Crystal	Case	Method	Remark	Result
amorphous oxide of In and Zn in the atomic ratio 2:1	In atom (bonded to 5 O; to 6 O without the defect; 2.70 Å from the defect) at an O vacancy (charge +2; the missing O was bonded to 4 In; nearest metals In at 2.4 Å, In at 2.4 Å, In at 2.7 Å, In at 2.9 Å and Zn at 3.6 Å)	HSE06 on r²SCAN geometries	such values missed their lab check, which had only other elements; a learned potential made the glass	¹¹⁵In C_Q 71 MHz
low quartz (SiO2)	P_{Si}-O_{i} associate, net spin 1 μB at charge 0 and 0 μB at charge -1, in a metastable form at charge -1	DD-r²SCAN	such values missed their lab check	vertical photoluminescence energy for electron capture at charge 0 3.20 eV; vertical photoionization energy for electron emission from charge state -1 6.69 eV; Eem for hole capture at q = -1 (vertical, if radiative) 3.89 eV; vertical photoionisation energy for hole release from charge state 0 7.38 eV
HfO2	O PKA, monoclinic baddeleyite structure, axes a < b < c, β = 99°, bonded to 3 Hf, 192-atom cell at 0 K, kicked about 3° off [-100], 59° from pointing at a bonded neighbour, on a line that passes 1.0 Å from the Hf atom 3.4 Å ahead, one trajectory after a recoil of 42.8 eV	r²SCAN molecular dynamics	the pseudopotentials are a few % off in the closest collision	PKA displacement at t = 311.99 fs 1.61 angstrom; PKA displacement at t = 469.48 fs 2.36 angstrom
bare Ru(0001)	band of the symmetric Ru-Si stretch of Si bonded to three Ru (one mode per cell) at the reacting site after the step SiH2* → SiH* + H* (earlier: SiH4 dissociates at its bond to H, then the fragment gives H to the face), 1.0 nm² cell	r²SCAN+rVV10	not checked against measurements; one H had left the Si atom beforehand, which the equation doesn't show; the product may have lower forms	per-cell infrared absorption intensity for light polarized normal to the surface 0.5 km/mol